clean Si(001)-2×1, with its top layer of Sb, reaction Sn (adatom) + Sb (top layer) → Sn (top layer) + Sb (adatom) (incorporation of an adatom), 2.36 nm² cell by r2SCAN+rVV10 (remark: includes a rearrangement of the surface; its k-points omit Γ, so the gap may be too wide) => calculated gap of the thin slab with its surface states (with Sn as an adatom) 1.00 eV, calculated gap of the thin slab with its surface states (with Sn in the top layer, and the Sb atom that it displaced as an adatom nearby) 0.86 eV
NH2/NH-terminated β-Si3N4(0001) (6.0 NH2/nm², 6.0 NH/nm²), etch step (*N)2SiF2 + MeOH(g) → (*N)SiF2(OCH3) + *NH (MeOH breaking the Si-N back bond; once the site has reacted with 1 HF; the site also has a dative bond to *NH2), simulation cell of 1.50 nm² by HSE06-D3(BJ)//r2SCAN+rVV10 (remark: other bonds change too) => calculated E_g of the thin slab with adsorbed products, surface states included 4.32 eV
amorphous SiO2 surface with 1.4 free OH/nm², etch step (*O)3SiF + HF(g) + H2O(g) → (*O)2SiF2 + *OH + H2O(g) (HF breaking the Si-O back bond, with H2O as the proton's relay), central Si with r(Si–F) = 1.58 Å and r(Si–O) = 1.62, 1.64, 1.66 Å before reaction, scissile bond 1.66 Å, A_cell = 1.45 nm² by HSE06-D3(BJ)//r2SCAN+rVV10 (remark: one patch of a glass that a learned potential made; one site of one small amorphous model; the surface is metastable, as it has a lower form) => calculated HOMO–LUMO gap of the thin slab before the step, including surface states 6.88 eV, vacuum-referenced highest occupied eigenvalue of the slab prior to the step -8.99 eV, lowest unoccupied level of the slab relative to the vacuum level before reaction -2.11 eV, calculated electronic gap of the thin slab model at the TS geometry, counting surface states 6.72 eV
hydroxylated monoclinic ZrO2(-111), with 4.5 bridging OH per nm², etch step HBr(g) → Br (on 1 Zr) + H (on 1 O) (HBr splitting its H-Br bond, starting over Zr and O), 1.33 nm² cell by HSE06-D3(BJ)//r2SCAN+rVV10 => calculated HOMO–LUMO gap of the thin slab before the step, including surface states 5.54 eV, vacuum-referenced highest occupied eigenvalue of the slab prior to the step -7.23 eV, lowest unoccupied level of the slab relative to the vacuum level before reaction -1.69 eV, calculated E_g of the thin slab with adsorbed products, surface states included 5.08 eV